Ra4Ni3CoS8 in Amm2 by r2SCAN → mean Bader charge (Ra) 1.52 e, mean Bader charge (Ni) 0.74 e, mean Bader charge (Co) 0.88 e, mean Bader charge (S) -1.15 e
K2SrV4O12 in P4/nbm by r2SCAN → mean Bader charge (K) 0.89 e, mean Bader charge (Sr) 1.71 e, mean Bader charge (V) 2.26 e, mean Bader charge (O) -1.04 e
LiAgBr3 in Cc by r2SCAN+rVV10 → mean Bader charge (Li) 0.91 e, mean Bader charge (Ag) 0.66 e, mean Bader charge (Br) -0.52 e
Ag8In4Ga in Pmm2 by r2SCAN → mean Bader charge (Ag) -0.19 e, mean Bader charge (In) 0.35 e, mean Bader charge (Ga) 0.09 e
MgAg2Ga in Fm-3m by r2SCAN → mean Bader charge (Mg) 1.60 e, mean Bader charge (Ag) -0.76 e, mean Bader charge (Ga) -0.09 e
Zr4Ru7As6 in Im-3m by r2SCAN → mean Bader charge (Zr) 1.75 e, mean Bader charge (Ru) -0.46 e, mean Bader charge (As) -0.63 e
La3Ir2Zn9 in Immm by r2SCAN → mean Bader charge (La) 1.43 e, mean Bader charge (Ir) -1.28 e, mean Bader charge (Zn) -0.19 e
Zr2Pd3 in I4/mmm by r2SCAN → mean Bader charge (Zr) 1.69 e, mean Bader charge (Pd) -1.13 e
Rb2CaV2O7 in P21/c by r2SCAN → mean Bader charge (Rb) 0.87 e, mean Bader charge (Ca) 1.65 e, mean Bader charge (V) 2.23 e, mean Bader charge (O) -1.12 e
AgGa in Pmmn by r2SCAN → mean Bader charge (Ag) -0.15 e, mean Bader charge (Ga) 0.15 e
CaNiRh in Imma by r2SCAN → mean Bader charge (Ca) 1.30 e, mean Bader charge (Ni) -0.38 e, mean Bader charge (Rh) -0.92 e
SrSc4Pt5 in P4/mmm by r2SCAN → mean Bader charge (Sr) 1.31 e, mean Bader charge (Sc) 1.68 e, mean Bader charge (Pt) -1.61 e
TaPd5Cu2 in I4/mmm by r2SCAN → mean Bader charge (Ta) 1.63 e, mean Bader charge (Pd) -0.40 e, mean Bader charge (Cu) 0.19 e
YPuS3 in Pnma by r2SCAN → mean Bader charge (Y) 2.02 e, mean Bader charge (Pu) 1.82 e, mean Bader charge (S) -1.28 e
SrLa11 in P6/mmm by r2SCAN → mean Bader charge (Sr) 0.99 e, mean Bader charge (La) -0.09 e
ScHfAu2 in P4/mmm by r2SCAN → mean Bader charge (Sc) 1.65 e, mean Bader charge (Hf) 1.70 e, mean Bader charge (Au) -1.68 e